{"formula": "GeSe2 with an amorphous structure", "case": "one H2 molecule, at one cell's bottleneck, in a ring of 11 Ge and 11 Se atoms, centred 2.54 Å from the nearest atom of the undisturbed glass, closest contact H to Se 2.60 Å", "xc": "r2SCAN+rVV10", "remark": "not checked against measurements; a learned potential made the glass", "percolation barrier for permeation through the glass, measured from the free gas [eV]": 0.23, "activation energy for diffusion, from the most stable site to the top of the easiest path through the glass [eV]": 0.33, "ΔE_ZPE for the barrier to permeation [eV]": 0.09}